First-principles data

Crystal & Symmetry & System & Method & Remark & Electron affinity χ [eV] \\
\hline
BiCa$_{2}$S (11$\bar{2}$0) surface & #166 & 4.0 Å thick film & HSE06 & doubtful & 2.74 \\
Ag$_{2}$BGaS$_{4}$ (100) surface & #82 & 11.0 Å thick film & r2SCAN & - & 4.44 \\
PtS$_{5}$SeSn$_{2}$ & #8 & 2D sheet, 2-layer & MS-B86bl & doubtful & 4.46 \\
Cs2SiH2F4 & C2/m & (010) surface, 11.8 Å film & WC & - & 1.50 \\
CsHO (100) surface & #62 & 8.8 Å thick film & PBEsol & - & 0.81 \\
CdGeS$_{4}$Tl$_{2}$ (100) surface & #121 & 7.7 Å thick film & r2SCAN & - & 4.71 \\
S$_{3}$SnZr (010) surface & #62 & 3.7 Å thick film & PBEsol & - & 4.39 \\
Sr2Ag2ZrS5 & C2/m & (010) surface, 7.7 Å film & TASK & - & 2.82 \\